{"formula": "amorphous InGaZnO4 of low density (5.53 g/cm³)", "case": "Zn atom (bonded to 4 O at 1.96 to 2.00 Å), defect-free, quenched sample 4", "xc": "r2SCAN", "remark": "such values missed their lab check; a learned potential made the glass", "quadrupole coupling C_Q of ⁶⁷Zn [MHz]": 20.0, "field-gradient asymmetry η": 0.45}